r2SCAN+rVV10 run on a-SiO2 (4.1 OH/nm²), reaction O-H* + Hf(MeCp)2Me(OMe) → O-Hf(MeCp)2Me* + MeOH (Hf(MeCp)2Me(OMe) = methoxo(methyl)bis(methylcyclopentadienyl)hafnium) at a full inhibitor layer of trimethoxy(propyl)silane (bound by Si(nPr)(OMe)3 + H* → SiC5H13O2* + CH4O; 2.8 per nm²), less one molecule per cell,, lateral cell area: 1.45 nm² (remark: not checked against measurements; a spectator ligand has slipped on or left its metal; one patch of a glass that a learned potential made; the slab has a lower form) finished: reaction energy (from the separated reactants to the adsorbed products) = -0.25 eV
optB88-vdW//rev-vdW-DF2 run on the reaction CH3OH* → CH3* + OH* on Al/Ir-terminated IrAl(110) (remark: not checked against measurements) finished: reaction energy (each species adsorbed separately) = -0.56 eV
RPBE//r2SCAN+rVV10 run on (0001) surface of ruthenium carrying 4.0 F per nm² on the terrace, etch step *RuO2 + *F → RuO2F(g) (the Ru is an adatom, and takes F from the terrace), lateral cell area of 1.01 nm² (remark: not checked against measurements) finished: reaction energy (to the adsorbed product in its lowest form found) = -0.36 eV
r2SCAN+rVV10//rev-vdW-DF2 run on dissociation of adsorbed CH3OH into CH2OH* and H* on Al-terminated θ-CuAl2(001) (remark: not checked against measurements) finished: reaction energy (each species adsorbed separately) = 0.40 eV
optB88-vdW//rev-vdW-DF2 run on the reaction Ni(dmap)2* → Ni(dmap)* + dmap* on Ni-terminated δ-Ni2Si(100) (axes b < a < c), dmap: 1-dimethylamino-2-propoxide (remark: this method puts whole depositions too far uphill) finished: reaction energy (each species adsorbed separately) = -1.76 eV
rev-vdW-DF2//r2SCAN+rVV10 run on bare (001) face of TiSi2 in the C54 structure (Strukturbericht notation), reaction RuO4 → Ru* + O* + O* + O* + O* (in which further bonds part too), lateral cell area: 1.57 nm² (remark: not checked against measurements; other bonds change too; the slab has a lower form) finished: reaction energy (from the separated reactants to the adsorbed products, with the surface annealed) = -11.70 eV
HSE06-D3(BJ)//r2SCAN+rVV10 run on amorphous Si3N4 with 4.3 NH2 and 4.3 NH per 100 Å² of surface, reaction [CHO2]* + Hf(NMe2)4 → NMe2* + [CHO2]Hf(NMe2)3 (Hf(NMe2)4 = tetrakis(dimethylamido)hafnium) at a full inhibitor layer of HCOOH (bound by HCOOH + NH2* → CHO2* + NH3; 4.3 per nm²), less one molecule per cell,, lateral cell area: 1.16 nm² (remark: not checked against measurements; its edge-sharing tetrahedra may be unusually reactive; one patch of a glass that a learned potential made; the slab has a lower form) finished: reaction energy (from the separated reactants to the adsorbed products) = -1.62 eV, reaction energy (from the separated reactants to the separated products) = -0.82 eV
rev-vdW-DF2 run on N2H4* → 2 NH2* on NH-precovered Rh(111) (4.0 NH/nm²), simulation cell of 1.01 nm² in the surface plane (remark: not checked against measurements) finished: reaction energy (each species adsorbed separately) = -1.18 eV
rev-vdW-DF2 run on reaction ZrCpCl2* → ZrCl2* + (Cp)* on Si-terminated ZrSi2(021) (axes c < a < b) (remark: this method puts whole depositions too far uphill) finished: reaction energy (each species adsorbed separately) = 1.08 eV
r2SCAN+rVV10//rev-vdW-DF2 run on reaction OH* → H* + O* on Ni/Si-terminated NiSi(010) (axes b < a < c) (remark: not checked against measurements) finished: reaction energy (each species adsorbed separately) = -0.55 eV
RPBE//rev-vdW-DF2 run on decomposition of chemisorbed or physisorbed AlClF to surface-bound AlCl and F on Al/Co-terminated CoAl(110) (remark: this method puts whole depositions too far uphill) finished: reaction energy (each species adsorbed separately) = 0.53 eV
optB88-vdW//rev-vdW-DF2 run on the reaction HfNCl3* → HfNCl2* + Cl* on Hf/N-terminated HfN(100) (remark: this method puts whole depositions too far uphill; the program warned about an electronic state) finished: reaction energy (each species adsorbed separately) = 0.38 eV
r2SCAN+rVV10//rev-vdW-DF2 run on elementary step CHC(O)CC(C)O* + O* → CC(O)CC(C)O* + OH* on Mo(321) (remark: not checked against measurements) finished: reaction energy (each species adsorbed separately) = 0.86 eV
r2SCAN+rVV10 run on a-HfO2 (6.7 OH/nm²), reaction APTES → C9H22NO3Si* + H* (by N-H scission; APTES = (3-aminopropyl)triethoxysilane), lateral cell area: 1.19 nm² (remark: not checked against measurements; one patch of a glass that a learned potential made) finished: reaction energy (from the separated reactants to the adsorbed products, with the surface annealed) = -1.12 eV
rev-vdW-DF2//r2SCAN+rVV10 run on clean TiN(100) surface, reaction HfCl4 → HfCl3* + Cl* at a full inhibitor layer of aniline (bound by aniline → C6H6N* + ½ H2; 4.5 per nm²), lateral cell area: 1.78 nm² (remark: not checked against measurements; other bonds change too; the inhibitors move aside, over an unknown barrier) finished: reaction energy (from the separated reactants to the adsorbed products) = -0.76 eV
rev-vdW-DF2 run on elementary step CHC(O)CH2O* + O* → CHC(O)CHO* + OH* on Cu(111) (remark: not checked against measurements) finished: reaction energy (each species adsorbed separately) = -0.30 eV
optB88-vdW//rev-vdW-DF2 run on the reaction CHNH2* → CHNH* + H* on Pt(111) (remark: not checked against measurements) finished: reaction energy (each species adsorbed separately) = 0.17 eV
rev-vdW-DF2//r2SCAN+rVV10 run on AlN(0001), with NH2 on three in four of the top Al atoms and NH3 on the rest, reaction N-H* + HfCp2Cl2 → N-Hf(C5H5)Cl2* + CpH (with that N pulled off the surface, so that the unit has no bond to the surface; HfCp2Cl2 = dichlorobis(cyclopentadienyl)hafnium), 1.00 nm² cell (remark: not checked against measurements; a product has no bond to the surface, and might desorb; the polar slab has an unscreened field) finished: reaction energy (from the separated reactants to the adsorbed products) = 1.37 eV, reaction energy (from the separated reactants to the separated products) = 1.76 eV, desorption energy of the gaseous product = 0.38 eV
PBE0-D3(BJ) on r2SCAN+rVV10 geometries run on low-k organosilicate glass (SiCOH) with a 1:3 CH3:Si ratio (Si30C10O55H30 supercell), reaction Si-O + HF → Si-F + H-O of one molecule with one Si-O bond, scission of a representative 1.61 Å bond, with 4 O around the attacked silicon and 2 Si subtending 132° at the leaving oxygen (remark: the same calculation in r2SCAN+rVV10 missed its lab check on reaction energies; the glass is a bond-switching model) finished: reaction energy (from the free gas and the empty glass, negative if favourable) = 0.33 eV
optB88-vdW//rev-vdW-DF2 run on surface reaction HCOO_ads → CO2_ads + H_ads on single-crystal Ir(111) (remark: not checked against measurements) finished: reaction energy (each species adsorbed separately) = 0.19 eV
optB88-vdW//rev-vdW-DF2 run on the reaction CoCp(CO)2* → Co(CO)2* + (Cp)* on Si-terminated CoSi2(111) (remark: this method puts whole depositions too far uphill) finished: reaction energy (each species adsorbed separately) = -0.71 eV
rev-vdW-DF2 run on Al(N(CH3)2)2Br(ad) → Al(N(CH3)2)2(ad) + Br(ad) on Al3Ti(110) (Al-terminated) (remark: this method puts whole depositions too far uphill) finished: reaction energy (each species adsorbed separately) = 0.24 eV
rev-vdW-DF2//r2SCAN+rVV10 run on amorphous Ta2O5 with 4.7 OH per nm², reaction RuCp2 → Ru(C5H5)* + C5H5* (RuCp2 = bis(cyclopentadienyl)ruthenium), 1.27 nm² cell (remark: not checked against measurements; one patch of a glass that a learned potential made; the slab has a lower form) finished: reaction energy (from the separated reactants to the adsorbed products) = 1.17 eV
r2SCAN+rVV10//rev-vdW-DF2 run on the reaction HCl* + O* → OH* + Cl* on Al-terminated γ-TiAl(110) (remark: not checked against measurements; the slab's lower magnetic state isn't used) finished: reaction energy (each species adsorbed separately) = -0.35 eV
rev-vdW-DF2//r2SCAN+rVV10 run on (110) surface of niobium carrying 7.3 F per nm² on the terrace, etch step *NbOF2 + *F → NbOF3(g) (the Nb is an adatom, and takes F from the terrace), lateral cell area of 1.23 nm² (remark: not checked against measurements; its electronic state is in doubt) finished: reaction energy (to the separated products) = 2.69 eV, reaction energy (to the adsorbed products, before desorption) = 0.15 eV, reaction energy (to the adsorbed product in its lowest form found) = -0.18 eV
optB88-vdW//rev-vdW-DF2 run on *CHOH → *HCO + *H on NbSi2(10-12) (Si-terminated) (remark: not checked against measurements; the surface itself rearranges) finished: reaction energy (each species adsorbed separately) = -0.71 eV
RPBE//r2SCAN+rVV10 run on bare W(110), reaction C2F3O* → CF3* + CO* at a full inhibitor layer of CF3COOH (bound by CF3COOH → C2OF3* + O* + ½ H2; 3.4 per nm²), 1.48 nm² cell (remark: r2SCAN+rVV10 missed its lab check on layers' densities and losses; the products may lie far above their lowest places) finished: reaction energy (to the adsorbed products) = 1.17 eV
optB88-vdW//rev-vdW-DF2 run on reaction Mo(NH2)(Cp)* + H* → Mo(NH2)* + CpH* on Mo/N-terminated β-Mo2N(001) (remark: this method puts whole depositions too far uphill) finished: reaction energy (each species adsorbed separately) = 0.68 eV
rev-vdW-DF2//r2SCAN+rVV10 run on a-Al2O3 (7.2 OH/nm²), reaction AlMe3 → AlMe2* + Me* (AlMe3 = trimethylaluminium) at a full inhibitor layer of aniline (bound by aniline + OH* → C6H6N* + H2O; 4.5 per nm²), lateral cell area: 1.11 nm² (remark: not checked against measurements; in the adsorbed product the ligand only bridges to the surface; one patch of a glass that a learned potential made; the slab has a lower form) finished: reaction energy (from the separated reactants to the adsorbed products) = 1.68 eV
optB88-vdW//rev-vdW-DF2 run on dissociation of adsorbed N(CH3)2 into CH3NCH2* and H* on Si-terminated t-WSi2(112) (tetragonal) (remark: not checked against measurements; the surface itself rearranges) finished: reaction energy (each species adsorbed separately) = 0.20 eV
r2SCAN+rVV10 run on NiAl(110) with 1.1 Br per nm² on its terrace, etch step *NiBr + *Br → NiBr2(g) (the Ni is an adatom, and takes Br from the terrace), 0.92 nm² cell (remark: not checked against measurements; the open-shell product is less sure) finished: reaction energy (to the separated products) = 2.76 eV, desorption energy of the gaseous product = 2.66 eV, desorption energy of the gaseous product (from its lowest adsorbed form found) = 2.91 eV
rev-vdW-DF2 run on elementary step SiF4* → SiF3* + F* on the Ru/Si-terminated (110) surface of RuSi in the CsCl structure type (remark: not checked against measurements) finished: reaction energy (each species adsorbed separately) = -0.30 eV